With RPBE//rev-vdW-DF2, we obtain for HCHO adsorbed on Mo(110) precovered with 2.3 (EtCp) per nm² (1.75 nm² cell) (remark: the same calculation in rev-vdW-DF2 missed its lab check on clean surfaces; the clean surface's cell may differ in width) a change in adsorption energy relative to the clean surface (positive = weaker binding) of 0.36 eV.
Calculations on MeCp-precovered Ru(0001) (1.9 ligands/nm²) with adsorbed N₂ (1.59 nm² cell) with RPBE//rev-vdW-DF2 (remark: the same calculation in rev-vdW-DF2 missed its lab check on clean surfaces; the clean surface's cell may differ in width) yield a change in adsorption energy relative to the clean surface (positive = weaker binding) of 0.09 eV.